First-principles data

| crystal | case | theory | remark | ¹⁷O quadrupolar coupling constant C_Q [MHz] | η<sub>Q</sub> |
|---|---|---|---|---|---|
| amorphous InGaZnO<sub>4</sub> with a low mass density of 5.53 g cm⁻³ | O atom (bonded to 2 In and 1 Zn; 3.54 Å from the defect) at interstitial H (charge -1; as a hydroxyl; nearest metals Ga at 2.6 Å, Ga at 2.7 Å, Zn at 2.8 Å, In at 2.9 Å and In at 3.0 Å) | r2SCAN meta-GGA | such values missed their lab check; a learned potential made the glass; metals trap two of the electrons, and in HSE06 such forms are almost never as stable as charge +1; includes a lasting rearrangement of the glass | 3.73 | 0.49 |
| a-InGaZnO (In:Ga:Zn = 3:1:1) | O atom (bonded to 2 In and 1 Ga; 3.84 Å from the defect) at an O vacancy holding one H (charge +1; as H on metal; the missing O was bonded to 3 In; nearest metals In at 2.1 Å, In at 2.1 Å, In at 2.1 Å, Ga at 3.5 Å and In at 3.8 Å) | r2SCAN meta-GGA | such values missed their lab check; a learned potential made the glass | 5.12 | 0.42 |